crystal	space group	theory	volume per atom [A^3/atom]
LaNiGe2	No. 166	DFT (r2SCAN)	19.5